{"compound": "MnNi2Al3", "space_group": "P4/mmm", "system": "(110) surface, 7.9 Å film", "method": "optPBE-vdW", "remark": "doubtful: it includes the strain energy of another functional's geometry", "surface energy [J/m2]": 1.71}
{"compound": "NiAs-type IrSn", "space_group": "P63/mmc", "system": "Sb replacing Ir, 5.56% Sb substitution", "method": "HSE06", "density of states within about 0.4 eV of the Fermi level [states/eV per atom]": 0.313}